## CrSe2 (chromium diselenide) (Pa-3)
TM results
magnetic moment: 0.7 μB/atom

## V6PtCd (Pm-3)
MS-PBEl results
volume: 14 Å³/atom

## CsK2YNb2O8 (P-3m1)
r²SCAN results
volume: 18 Å³/atom

## Nb2CN (Pmma)
rev-vdW-DF2 results
density of states within about 0.2 eV of the Fermi level: 0.487 states/eV per atom

## CuGaSn (F-43m)
r²SCAN results
electron-phonon coupling constant λ: 0.534
electrons' mean free path at 300 K: 10.76 nm

## ScCuRhSi2 (I-4m2)
HSE06 results
bulk modulus: 151 GPa

## InGeS3 (C2/m), -1% biaxial strain parallel to (001)
LDA results
volume: 21 Å³/atom

## Sr3BN3 (P4/mmm)
r²SCAN+SOC results
formation energy: -1.1 eV/atom

## Zr2CrMn2Fe (C2/m)
r²SCAN results
remark: doubtful
mean distance from Mn to its 12 nearest neighbours: 2.787 Å
mean distance from Fe to its 12 nearest neighbours: 2.787 Å

## Cs2CdS2 (Ibam), -0.8% biaxial strain parallel to (010)
PBEsol results
remark: without LO-TO splitting
highest zone-center phonon: 271 cm-1

## MgZn3S3Se (Cm)
PET-OMAD-S (machine-learned potential) results
volume: 21 Å³/atom

## Zr3VN4 (Pmm2), at the lattice parameters of Zr3TiN4
r²SCAN results
electron-phonon coupling constant λ: 0.899
electrons' mean free path at 300 K: 1.968 nm